With GGA-PBEsol, we obtain for Cs2AcBiTe4 in P2/m a Debye temperature from elastic constants of 142.4 K.